DFT results

Task: estimate the HISS result for Hf on Si's site near the interface of orthorhombic Hf0.5Zr0.5O2(100) on amorphous SiO2 (1.2 Å into the amorphous SiO2 from interface 2, at a site bonded to 4 O) (remark: one site in one model; a metastable level in HSE06; its rebonding leaves an atom further out short of a bond; involves a charge at which the stack's own anions bond to each other; the same calculation in HSE06 missed its lab check).
Answer: (+2/+1) charge transition level above the VBM of orthorhombic Hf0.5Zr0.5O2 2.00 eV

Task: estimate the HSE06 hybrid DFT result for near-interface H interstitial in the o-Hf0.5Zr0.5O2(100)/a-Al2O3 stack (at a depth of 0.2 Å inside orthorhombic Hf0.5Zr0.5O2 measured from interface 2, with 1 O bond(s) in the +1 charge state and 1 Al bond(s) in the -1 charge state) (remark: one site in one model; a metastable level; the H stays a proton, with its electrons on the stack's own atoms; its depth differs with its charge; this method missed its lab check).
Answer: (0/-1) charge transition level above the VBM of orthorhombic Hf0.5Zr0.5O2 2.50 eV, depth of the (0/-1) trap level below the conduction band edge of orthorhombic Hf0.5Zr0.5O2 3.07 eV, (0/-1) charge transition level above the VBM of amorphous Al2O3 2.02 eV and (0/-1) charge transition level below the CBM of amorphous Al2O3 3.42 eV